We ran PBEsol on vacancies created by randomly removing Si atoms in orthorhombic Ni2Si in No. 62 (defect site fraction 12.0/100 overall, 36% on Si sites, spin-polarized with FM initial guess) (remark: the lattice partly rebuilt itself on relaxing; not fully relaxed) and found that its closest Si···Si contact is 2.71 angstrom, its d_min(Si–Ni) is 2.16 angstrom and its closest Ni···Ni contact is 2.24 angstrom.